First-principles data

| Formula | Space group | Case | Functional | Result |
|---|---|---|---|---|
| In<sub>4</sub>AlP<sub>5</sub> | #160 | +2% uniaxial strain along [0001], other dimensions held | PET-OMat-S+D3(BJ) (machine-learned potential) | energy relative to the unstrained structure 3.956 meV per atom; uniaxial stress σ (positive in tension) 2.581 GPa |
| sphalerite (zinc sulfide) | - | +2.4% uniaxial strain along [111], other dimensions held | PET-OMat-S (machine-learned potential) | energy relative to the unstrained structure 4.652 meV per atom; uniaxial stress σ (positive in tension) 3.045 GPa |
| hexagonal Mg<sub>2</sub>Ni | - | +1.2% biaxial strain in the (10-10) plane | EAM (force field) | energy relative to the unstrained structure 1.278 meV per atom; ⟨σ<sub>∥</sub>⟩ (tension positive) 0.868 GPa |
| cupric oxide (CuO) | #131 | +1.5% biaxial strain in the (001) plane | PET-OMAD-S (machine-learned potential) | energy relative to the unstrained structure 2.375 meV per atom; ⟨σ<sub>∥</sub>⟩ (tension positive) 2.342 GPa |
| Sc2In3GaN6 | Cm | -1.2% biaxial strain in the (001) plane | DFT (PBEsol) | energy relative to the unstrained structure 4.005 meV per atom; ⟨σ<sub>∥</sub>⟩ (tension positive) -4.508 GPa |
| tetragonal tantalum | #136 | +1% biaxial strain in the (001) plane | SevenNet-0 (machine-learned potential) | energy relative to the unstrained structure 2.116 meV per atom; ⟨σ<sub>∥</sub>⟩ (tension positive) 1.760 GPa |
| rock-salt ScN | Fm-3m | -2.25% biaxial strain in the (001) plane, other dimensions held | PET-MAD-S 1.6 (machine-learned potential) | energy relative to the unstrained structure 20.28 meV per atom; ⟨σ<sub>∥</sub>⟩ (tension positive) -13.72 GPa |
| WMo<sub>2</sub>Si<sub>6</sub> | #21 | -1% uniaxial strain along [100] | PET-MAD-S 1.6 (machine-learned potential) | energy relative to the unstrained structure 1.508 meV per atom; uniaxial stress σ (positive in tension) -3.677 GPa |
| ZrTi<sub>3</sub>O<sub>8</sub> | #10 | +3% biaxial strain in the (100) plane | rigid-ion Morse (force field) | energy relative to the unstrained structure 21.79 meV per atom; ⟨σ<sub>∥</sub>⟩ (tension positive) 10.22 GPa |
| GeSnO<sub>4</sub> | #65 | -1.5% uniaxial strain along [010] | rigid-ion Morse (force field) | energy relative to the unstrained structure 3.695 meV per atom; uniaxial stress σ (positive in tension) -7.487 GPa |
| B2 AuZn | Pm-3m | +2% biaxial strain in the (001) plane, other dimensions held | PET-MAD-S 1.6 (machine-learned potential) | energy relative to the unstrained structure 7.165 meV per atom; ⟨σ<sub>∥</sub>⟩ (tension positive) 3.490 GPa |
| SrCaHfAlO<sub>6</sub> | #216 | -4.5% biaxial strain in the (001) plane | MACE-MPA-0 (machine-learned potential) | energy relative to the unstrained structure 52.49 meV per atom; ⟨σ<sub>∥</sub>⟩ (tension positive) -16.50 GPa |
| cassiterite (tin dioxide) | - | -1.5% uniaxial strain along [001] | rigid-ion Morse (force field) | energy relative to the unstrained structure 3.035 meV per atom; uniaxial stress σ (positive in tension) -5.405 GPa |
| Zn<sub>5</sub>Se<sub>4</sub>Te | #119 | -1% biaxial strain in the (100) plane | SevenNet-0 (machine-learned potential) | energy relative to the unstrained structure 1.437 meV per atom; ⟨σ<sub>∥</sub>⟩ (tension positive) -0.936 GPa |
| LaBiAl<sub>2</sub>O<sub>6</sub> | #121 | +1.5% uniaxial strain along [100] | PET-OMat-S (machine-learned potential) | energy relative to the unstrained structure 2.066 meV per atom; uniaxial stress σ (positive in tension) 3.913 GPa |
| ScInGaAlO<sub>6</sub> | #146 | -1.5% biaxial strain in the (0001) plane | DFT (PBEsol) | energy relative to the unstrained structure 6.437 meV per atom; ⟨σ<sub>∥</sub>⟩ (tension positive) -6.272 GPa |
| Pd<sub>5</sub>NiGe<sub>3</sub> | #38 | +3.6% uniaxial strain along [010] | MACE-MPA-0 (machine-learned potential) | energy relative to the unstrained structure 5.408 meV per atom; uniaxial stress σ (positive in tension) 2.922 GPa |
| Fe<sub>3</sub>NiN | #221 | -1.5% uniaxial strain along [110] | MACE-MPA-0 (machine-learned potential) | energy relative to the unstrained structure 1.849 meV per atom; uniaxial stress σ (positive in tension) -3.789 GPa |
| RbKMg2F6 | P4/mmm | -0.8% biaxial strain in the (001) plane | PET-OMat-S (machine-learned potential) | energy relative to the unstrained structure 0.711 meV per atom; ⟨σ<sub>∥</sub>⟩ (tension positive) -1.066 GPa |
| Rb<sub>3</sub>CuO<sub>2</sub> | #167 | +2.25% shear strain between [0001] and [11-20] | DFT (PBE) | energy relative to the unstrained structure 0.359 meV per atom |
| ScInN<sub>2</sub> | #166 | +1.6% biaxial strain in the (0001) plane, other dimensions held | PET-OMat-S+D3(BJ) (machine-learned potential) | energy relative to the unstrained structure 8.462 meV per atom; ⟨σ<sub>∥</sub>⟩ (tension positive) 6.926 GPa |
| AlBN2 | Pmc21 | +3% uniaxial strain along [100], other dimensions held | DFT (PBEsol) | energy relative to the unstrained structure 10.28 meV per atom; uniaxial stress σ (positive in tension) 13.46 GPa |
| α-Ga2O3 | R-3c | +2.4% uniaxial strain along [0001], other dimensions held | GFN1-xTB (tight binding) | energy relative to the unstrained structure 3.872 meV per atom; uniaxial stress σ (positive in tension) 4.845 GPa |
| Sn<sub>2</sub>SSe | #166 | -3% biaxial strain in the (10-10) plane, other dimensions held | PET-OMAD-S (machine-learned potential) | energy relative to the unstrained structure 18.79 meV per atom; ⟨σ<sub>∥</sub>⟩ (tension positive) -4.258 GPa |